Computed values

1. quartz (SiO2) in P3_221, substitutional As impurity at the O site, net charge +1 e: DFT (r2SCAN) (remark: such values missed their lab check; the ground state's spin is unsure) initial-state ΔBE(O 1s) vs. defect-free crystal (single atom at r = 2.6 Å from defect center) 1.79 eV, initial-state O 1s BE shift vs. pristine bulk (one atom at 2.9 Å from the defect center, lower-valued of 2 distinct environments there) 0.98 eV, O 1s BE(defective) − BE(pristine), initial state only, single atom, higher-valued of 2 kinds of site at 2.9 Å from the defect centre 1.24 eV, initial-state O 1s core-level binding energy shift relative to pristine bulk for an atom 3.0 Å from the defect center (3rd highest value among 3 inequivalent site types at that distance) 0.83 eV, oxygen 1s initial-state chemical shift in binding energy, referenced to the perfect lattice, for the atom with the 2nd highest value among 3 distinct kinds lying 3.0 Å from the centre of the defect 0.94 eV, O 1s binding energy shift from the defect-free crystal in the initial-state approximation, for one atom 3.0 Å from the defect centre (highest value of 3 site types at this distance) 1.08 eV
2. baddeleyite-type HfO2, complex formed by a substitutional Si impurity at the Hf site and a substitutional C impurity at the O site, O site (4 × Hf, 2.14–2.25 Å), q = -2: DFT (r2SCAN) (remark: such values missed their lab check) initial-state ΔBE(O 1s) vs. defect-free crystal (single atom at r = 2.1 Å from defect center) 0.10 eV, initial-state ΔBE(O 1s) vs. defect-free crystal (single atom at r = 2.3 Å from defect center) 0.05 eV, initial-state O 1s BE shift vs. pristine bulk (one atom at 2.6 Å from the defect center, lower-valued of 2 distinct environments there) -1.01 eV, O 1s BE(defective) − BE(pristine), initial state only, single atom, higher-valued of 2 kinds of site at 2.6 Å from the defect centre 0.08 eV, initial-state ΔBE(O 1s) vs. defect-free crystal (single atom at r = 2.7 Å from defect center) -1.17 eV, initial-state ΔBE(O 1s) vs. defect-free crystal (single atom at r = 3.1 Å from defect center) -0.36 eV
3. monoclinic ZrO2, complex formed by a Zr-site vacancy and a substitutional F impurity at the O site, O site (3 × Zr, 2.05–2.16 Å), q = -3: DFT (r2SCAN) (remark: such values missed their lab check) initial-state O 1s core-level binding energy shift relative to pristine bulk for an atom 2.4 Å from the defect center (3rd highest value among 3 inequivalent site types at that distance) -1.18 eV, oxygen 1s initial-state chemical shift in binding energy, referenced to the perfect lattice, for the atom with the 2nd highest value among 3 distinct kinds lying 2.4 Å from the centre of the defect -1.10 eV, O 1s binding energy shift from the defect-free crystal in the initial-state approximation, for one atom 2.4 Å from the defect centre (highest value of 3 site types at this distance) -0.98 eV, initial-state ΔBE(O 1s) vs. defect-free crystal (single atom at r = 2.9 Å from defect center) -1.19 eV, initial-state ΔBE(O 1s) vs. defect-free crystal (single atom at r = 3.0 Å from defect center) -1.10 eV, initial-state ΔBE(O 1s) vs. defect-free crystal (single atom at r = 3.2 Å from defect center) -0.38 eV
4. α-Al2O3 in R-3c, Zn on Al's site next to a vacancy of O, charge -1: DFT (r2SCAN) (remark: such values missed their lab check) initial-state O 1s BE shift vs. pristine bulk (one atom at 3.0 Å from the defect center, lower-valued of 2 distinct environments there) -0.25 eV, O 1s BE(defective) − BE(pristine), initial state only, single atom, higher-valued of 2 kinds of site at 3.0 Å from the defect centre -0.08 eV, initial-state ΔBE(O 1s) vs. defect-free crystal (single atom at r = 3.1 Å from defect center) -0.14 eV, initial-state O 1s BE shift vs. pristine bulk (one atom at 3.3 Å from the defect center, lower-valued of 2 distinct environments there) -1.46 eV, O 1s BE(defective) − BE(pristine), initial state only, single atom, higher-valued of 2 kinds of site at 3.3 Å from the defect centre -0.21 eV
5. InGaZnO4 in P2/m, complex formed by an O-site vacancy and a substitutional Al impurity at the Ga site, row-ordered Ga/Zn, charge state +2, at the O site coordinated to 1 Ga (1.94 Å) and 3 In (2.21–2.23 Å): DFT (r2SCAN) (remark: such values missed their lab check) initial-state ΔBE(O 1s) vs. defect-free crystal (single atom at r = 1.7 Å from defect center) 0.25 eV, initial-state contribution to the O 1s XPS binding-energy shift from the pristine crystal, averaged over 2 atoms 1.9 Å from the defect centre 0.53 eV, initial-state ΔBE(O 1s) vs. defect-free crystal (single atom at r = 3.0 Å from defect center) 1.33 eV, initial-state O 1s BE shift vs. pristine bulk (one atom at 3.7 Å from the defect center, lower-valued of 2 distinct environments there) 0.96 eV, O 1s BE(defective) − BE(pristine), initial state only, single atom, higher-valued of 2 kinds of site at 3.7 Å from the defect centre 1.02 eV, initial-state ΔBE(O 1s) vs. defect-free crystal (single atom at r = 3.8 Å from defect center) 0.90 eV